DFT results

Compound  Space group  Theory  Volume [Å³ per atom]
Ba3SiSe  Pm-3m  DFT (PBE)  46.5